First-principles data

| formula | space group | system | method | remark | bulk modulus [GPa] | experimental value |
|---|---|---|---|---|---|---|
| CaLaMn4As4 | P4/mmm | - | DFT (r2SCAN) | - | 46 | - |
| YRu2Li3 | P6/mmm | - | hybrid DFT (HSE06) | - | 69 | - |
| CsSnH | P21/m | - | DFT (r2SCAN) | - | 12 | - |
| Na2ZnTiTe4 | I-4 | - | PET-OMat-S (machine-learned potential) | - | 22 | - |
| FrKNaBi | P-3m1 | lattice parameters set to FrKNaSb values | PET-MAD-S 1.6 (machine-learned potential) | - | 12 | - |
| CaPdP | P63/mmc | lattice parameters set to SrPdP values | MACE-MPA-0 (machine-learned potential) | - | 49 | - |
| TaW2Ti4Nb2 | C2/m | - | DFT (PBEsol) | - | 172 | - |
| TaWAs2 | Imm2 | - | DFT (r2SCAN) | - | 199 | - |
| PuSn3 | Pm-3m | - | MACE-MPA-0 (machine-learned potential) | not the ground state | 76 | - |
| InAl4N4As | I-4 | - | PET-OMAD-S+D3(BJ) (machine-learned potential) | - | 154 | - |
| KNa2Cl3 | P-3m1 | - | PET-OMAD-S (machine-learned potential) | - | 22 | - |
| Ga2PSb | P3m1 | - | PET-MAD-S 1.6 (machine-learned potential) | - | 61 | - |
| LuZrSbO6 | P312 | - | DFT (PBEsol) | - | 156 | - |
| RuFeP2 | P21/m | - | PET-OMat-S (machine-learned potential) | - | 201 | - |
| Ca2Zn2GeSn | P-6m2 | - | hybrid DFT (HSE06) | - | 48 | - |
| AgSbTe2 | Cmmm | - | AM05 | - | 62 | AgSbTe2 (Fm-3m): bulk modulus = 45 GPa |
| TaCoNi2 | I4/mmm | - | EAM (force field) | - | 218 | - |
| Mn3Ga2Si | Cmmm | - | DFT (r2SCAN) | - | 128 | - |
| Pd6PbSb | P4/mmm | - | PET-OMAD-S (machine-learned potential) | - | 149 | - |
| Rh3Co | P63/mmc | - | PET-OMat-S (machine-learned potential) | - | 216 | - |
| TaTiP | Pnma | - | PET-OMat-S (machine-learned potential) | - | 187 | - |
| BaCa3S4 | Cmmm | - | MACE-MPA-0 (machine-learned potential) | - | 51 | - |
| VS | I41md | - | MACE-MPA-0 (machine-learned potential) | - | 162 | - |
| LiH2OCl | Pmma | - | MACE-MPA-0+D3(BJ) (machine-learned potential) | - | 31 | - |